Computed values

am-HfO2 with 6.7 F per nm² of surface, etch step *HfF4 + *O + HF(g) + HF(g) → *HfF4-F + *O-H + HF(g) (HF splitting its H-F bond over HfF4 and O, with a second HF as the proton's relay), one Hf at the site coordinated before the step to O at 1.96, 2.03 and 2.03 Å and F at 2.16, 2.18, 2.25 and 2.43 Å, 1.19 nm² simulation cell by RPBE//r2SCAN+rVV10 (remark: not checked against measurements; a barrierless path may exist; a higher saddle may lie on the way; one patch of a glass that a learned potential made; one site of one small amorphous model; other bonds change too; the product isn't quite the equation's; the saddle covers only a later part of the step; the saddle covers only part of the step; the saddle may be that of another motion; the surface is metastable, as it has a lower form) -> E_TS − E_products(ads) -0.02 eV
an isolated pair of neutral Sr and Xe atoms, lowest electronic state found, relative to the separate atoms by scalar-relativistic MP2 (remark: not checked against measurements) -> interaction potential at an internuclear distance of 2.6 Å 1.861 eV, interaction potential at an internuclear distance of 2.8 Å 1.071 eV, interaction potential at an internuclear distance of 3 Å 0.645 eV, interaction potential at an internuclear distance of 3.25 Å 0.361 eV, interaction potential at an internuclear distance of 3.5 Å 0.206 eV, interaction potential at an internuclear distance of 3.75 Å 0.111 eV
H-terminated Si(100)-(2×1) (one H per dimer atom), Cl atom (in Cl3In; bonded to In, and to Si of the surface) of reacted InCl3 (inserted into a surface Si-Si bond), coverage 0.85 × 10¹⁴ cm⁻² by r2SCAN on r2SCAN+rVV10 geometries (remark: other products may be lower) -> Q_Bader of Cl (ground state) -0.73 e, Bader atomic charge q(Cl) in the core-hole final state, hole charge counted -0.04 e, adsorbate Bader electron gain in the core-hole state (overstates charge transfer) 0.28
isolated Mn⁰–Ru⁰ atom pair, lowest-energy electronic state found by scalar-relativistic r2SCAN -> energy of the second-lowest electron configuration found relative to the lowest at r = 1 Å 0.21 eV, energy of the second-lowest electron configuration found relative to the lowest at r = 1.1 Å 0.03 eV, energy of the second-lowest electron configuration found relative to the lowest at r = 1.2 Å 0.15 eV, energy of the second-lowest electron configuration found relative to the lowest at r = 1.3 Å 0.01 eV, energy of the second-lowest electron configuration found relative to the lowest at r = 1.5 Å 0.06 eV, energy of the second-lowest electron configuration found relative to the lowest at r = 1.6 Å 0.21 eV